Simulation summary

- orthorhombic scandium molybdate, F incorporated on the O sublattice, site 8d at 0.17 0.36 0.2: HSE06 (0/+) donor level above the valence band 4.01 eV, (0/+) donor level below the conduction band 1.13 eV